Computed values

Formula & Space group & Method & Electronic DOS in a window of about ±0.2 eV centered on the Fermi energy [states/eV per atom] \\
\hline
InTi₅ & Amm2 & r2SCAN+D3(BJ) & 1.079 \\